Calculated properties

When the (001) surface of B20 PtAl (space group P213) (4.9 Å film) is calculated with WC, the E_vac − E_F is 4.8 eV.